Simulation summary

r²SCAN molecular dynamics run on bare α-Al2O3(0001), recoil ejection of O from the surface, kick 50° from the outward normal at a random open azimuth to the O atom, which has 3 O-Al bonds to the surface and lies 0.14 Å below the highest atom, 1.37 nm² cell at 0 K, one trajectory after a recoil of 15.08 eV finished: magnetic moment within the O's atomic spheres (at 6.21 fs) = 0.00 μB, magnetic moment within the O's atomic spheres (at 12.51 fs) = 0.00 μB, magnetic moment within the O's atomic spheres (at 19.26 fs) = 0.94 μB, magnetic moment within the O's atomic spheres (at 26.87 fs) = 1.03 μB, magnetic moment within the O's atomic spheres (at 35.14 fs) = 1.12 μB, magnetic moment within the O's atomic spheres (at 42.84 fs) = 1.20 μB
r²SCAN molecular dynamics run on bare monoclinic HfO2(-111), recoil ejection of O from the surface, kick 50° from the outward normal at a random open azimuth to the O atom, which has 2 O-Hf bonds to the surface and is outermost, 1.31 nm² cell at 0 K, one trajectory after a recoil of 16.11 eV finished: magnetic moment within the O's atomic spheres (at 5.99 fs) = 0.00 μB, magnetic moment within the O's atomic spheres (at 13.85 fs) = 0.58 μB, magnetic moment within the O's atomic spheres (at 22.92 fs) = 0.95 μB, magnetic moment within the O's atomic spheres (at 33.45 fs) = 0.95 μB, magnetic moment within the O's atomic spheres (at 45.4 fs) = 1.06 μB, magnetic moment within the O's atomic spheres (at 59.94 fs) = 1.18 μB
r²SCAN molecular dynamics run on rearranged form of fluorinated β-Ga2O3(010), with terminal F and bridging F, recoil ejection of O from the surface, single trajectory, O bonded to 4 Ga atoms of the slab and 3.01 Å lower than the highest atom, given 11.9 eV of kinetic energy along the outward normal, 1.37 nm² supercell, T = 0 K finished: magnetic moment within the O's atomic spheres (at 62.15 fs) = 1.52 μB, magnetic moment within the O's atomic spheres (at 74.59 fs) = 1.56 μB, magnetic moment within the O's atomic spheres (at 89.99 fs) = 1.57 μB